Within r2SCAN+D3(BJ), SnAg2Cl6 (No. 148) ((0001) plane strained biaxially by -2%) is found to have a CBM effective mass of 0.60 m0. Within HSEsol, Al6Te2Se3S (No. 156) is found to have a CBM effective mass of 0.44 m0. Within HSE06, Zn4P6N12S (I-43m) (-1.5% uniaxial strain along [111]) is found to have a CBM effective mass of 1.41 m0. Within r2SCAN, InLaS2 (No. 166) ((0001) plane strained biaxially by -3%) (remark: doubtful) is found to have a CBM effective mass of 1.21 m0. Within PBEsol, MgGeAl2In2O8 (No. 8) is found to have a CBM effective mass of 1.52 m0. Within vdW-DF, Al3YO6 (No. 148) is found to have a CBM effective mass of 0.47 m0. Within rVV10, C2N2Se3 (No. 62) is found to have a CBM effective mass of 0.70 m0. Within LDA, LiS (No. 139) is found to have a CBM effective mass of 0.53 m0. CaRhO6Br (P312) was studied in r2SCAN (remark: doubtful: two programs disagree under PBEsol), where its CBM effective mass equals 1.76 m0. Pb4Zn4Se2Te3S3 (Pm) (on the lattice of Pb4Sn4Se2Te3S3) was studied in PBEsol (remark: doubtful: a control may not isolate what it is meant to, or may not be quite as described), where its CBM effective mass equals 0.46 m0. Within r2SCAN, AlNi2Hf2As (No. 122) (uniaxial strain ε = -1% along [001]) (remark: doubtful) is found to have a CBM effective mass of 0.66 m0. Zn2Sn2SeTe3 (No. 156) was studied in r2SCAN, where its CBM effective mass equals 0.37 m0. Within PBEsol, TlKGe2H6 (No. 6) is found to have a CBM effective mass of 0.37 m0. Ga5Al3Te3Se5 (P3m1) (at 2 GPa) was studied in r2SCAN+D3(BJ), where its CBM effective mass equals 0.44 m0. MgSnSe2 (No. 26) (fixed PbMgSe2 cell) was studied in r2SCAN (remark: doubtful), where its CBM effective mass equals 0.52 m0. ZnCd4Se2Te3 (Cm) (on the lattice of ZnHg4Se2Te3) was studied in r2SCAN, where its CBM effective mass equals 0.09 m0. ZrSrSeO6 (No. 149) was studied in TASK, where its CBM effective mass equals 0.81 m0. Within BLYP, wurtsalt ZrZnN2 (remark: doubtful) is found to have a CBM effective mass of 1.97 m0. In2Sc3N5 (No. 71) was studied in LDA, where its CBM effective mass equals 0.28 m0. Within r2SCAN, BTe3O3F15 (No. 176) ((0001) plane strained biaxially by +3%) is found to have a CBM effective mass of 1.24 m0. Within TASK, AlNbO4 (Cmcm) is found to have a CBM effective mass of 2.32 m0. Mo3WSe8 (No. 187) ((0001) plane strained biaxially by -1%) was studied in GFN1-xTB (tight binding) (remark: doubtful: it relaxed to a cell whose proportions differ from the given one's by over 8%), where its CBM effective mass equals 1.01 m0. Within r2SCAN+D3(BJ), ScSeF (No. 59) is found to have a CBM effective mass of 3.36 m0. Within HSE06, Mg2LaZnAs3 (P63/mmc) (on the lattice of Mg2LaZnP3) is found to have a CBM effective mass of 0.38 m0. Within HSE06, CdZn2Se2Te (P3m1) is found to have a CBM effective mass of 0.12 m0. As4Te3S3 (No. 8) was studied in rev-vdW-DF2 (remark: doubtful), where its CBM effective mass equals 0.21 m0. Within PBEsol, Al2In3P3As2 (No. 160) (P = 4 GPa) is found to have a CBM effective mass of 0.36 m0. stillwellite-type CaBPO5 was studied in mBEEF, where its CBM effective mass equals 0.55 m0. Within vdW-DF-cx, NbTa3O10 (No. 8) (remark: doubtful) is found to have a CBM effective mass of 0.42 m0. C16H8F2N2S2 (No. 14) was studied in rVV10, where its CBM effective mass equals 2.19 m0. C38H40Cl6N6O2S2 (No. 2) was studied in mBEEF (remark: doubtful), where its CBM effective mass equals 1.20 m0. Within rVV10, C26H16O2 (No. 14) (remark: doubtful: the cell isn't fully relaxed) is found to have a CBM effective mass of 1.29 m0.